First-principles data

- rhombohedral TlGeCl3 in R3c, No. 161: r2SCAN+rVV10 density 4.51 g/cm³, cohesive energy 3.14 eV/atom